First-principles data

When the platinum–boron complex (Pt_Si–B_Si) in silicon (charge state -1) is calculated with r²SCAN (remark: such values missed their lab check; one k-point can split like atoms by about 0.3 eV; the frozen core may make Si's shifts 10 to 20% too large), the initial-state Si 2p core-level binding-energy shift relative to the perfect crystal, averaged over 2 atoms 4.5 Å from the defect center is -0.30 eV, the Si 2p initial-state CLS (binding-energy scale, perfect-crystal reference) of one atom at a distance of 4.6 Å from the defect centre is -0.52 eV and the Si 2p initial-state CLS (binding-energy scale, perfect-crystal reference) of one atom at a distance of 5.2 Å from the defect centre is -0.41 eV. When an In atom (neighbours O at 2.09, 2.13, 2.14, 2.20, 2.26 and 2.47 Å; nearest metal In at 3.01 Å; 3.71 Å from the defect) at interstitial H (charge 0; as H on metal; nearest metals In at 2.0 Å, In at 2.1 Å, Zn at 3.1 Å, In at 3.2 Å and In at 3.5 Å) in non-crystalline In-Zn oxide of metal composition In:Zn = 5:1 is calculated with LAK on r²SCAN geometries (remark: a learned potential made the glass; the structure isn't a minimum in HSE06; this form is never the stable one in HSE06), the l = 0 component of the spin population in the atom's PAW augmentation sphere is -0.003 electrons, the p-orbital spin population in the atom's PAW sphere is -0.002 electrons and the d spin density integrated over the atom's PAW sphere is 0.002 electrons. When the reaction [C2H3O2]* + MoCp2H2 → H* + [C2H3O2]MoH(C5H5)2* (MoCp2H2 = bis(cyclopentadienyl)dihydridomolybdenum) at a full inhibitor layer of acetic acid (bound by AcOH → C2H3O2* + ½ H2; 7.4 per nm²) on clean (110) facet of W (1.48 nm² supercell, gas pressure 10 Pa) is calculated with transition-state theory on optB88-vdW//r²SCAN+rVV10 (remark: not checked against measurements; from a constrained structure, not a true saddle; the final products' energy is unknown; with estimated vibrations), the log10 of the site-normalised net rate (s⁻¹) at 150 °C, parallel reactions not considered is -100.6, the log10 of the site-normalised net rate (s⁻¹) at 250 °C, parallel reactions not considered is -81.5 and the log10 of the site-normalised net rate (s⁻¹) at 350 °C, parallel reactions not considered is -68.6. When pseudomorphic Pb/TaC(100) with a clean substrate surface is calculated with rev-vdW-DF2 (remark: the same calculation in r2SCAN+rVV10 missed its lab check on wetting), the layer 1 addition energy per atom, relative to the equilibrium bulk metal (negative: wets) is 0.01 eV and the change in surface free energy from the first ML at 0 K, with the metal chemical potential set to the bulk metal is 0.01 J m-2.